{"formula": "Cl6 Cr1 Mo1", "sg": "P-31m", "xc": "r2SCAN+U", "net moment [μB/atom]": 0.00}
{"formula": "BiTeBr", "sg": "P3m1", "xc": "HSE06+D3", "net moment [μB/atom]": 0.00}
{"formula": "Cu1 F6 Ga1", "sg": "R-3", "xc": "DFT-r2SCAN", "net moment [μB/atom]": 0.00}
{"formula": "LiTaMoO6", "sg": "P-421m", "xc": "DFT-r2SCAN", "net moment [μB/atom]": 0.00}
{"formula": "As2 Na2 S1 Se3", "sg": "P1", "xc": "DFT-r2SCAN", "net moment [μB/atom]": 0.00}
{"formula": "Hg3SnF6", "sg": "C2/m", "xc": "DFT-r2SCAN", "net moment [μB/atom]": 0.00}
{"formula": "Ba1 O6 Ru2 Sr1", "sg": "P4/mmm", "xc": "DFT-r2SCAN", "net moment [μB/atom]": 0.42}
{"formula": "F2 Fe1", "sg": "C2/m", "xc": "r2SCAN+U+rVV10", "net moment [μB/atom]": 0.44, "lab value": "F2 Fe1 (amorphous): saturation moment per atom 1.3 μB (film, approximate; saturated at high field, below 21 K, magnetization)"}
{"formula": "Br5 Cs3 Pb1", "sg": "C2/c", "xc": "r2SCAN+rVV10", "net moment [μB/atom]": 0.00}
{"formula": "Ca2 O4 Ti1", "sg": "Fd-3m", "xc": "r2SCANh", "net moment [μB/atom]": 0.00}
{"formula": "B1 F4 Li1", "sg": "I-42m", "xc": "r2SCAN0", "net moment [μB/atom]": 0.00}
{"formula": "F6 Na1 V1", "sg": "R-3", "xc": "DFT-r2SCAN", "net moment [μB/atom]": 0.00}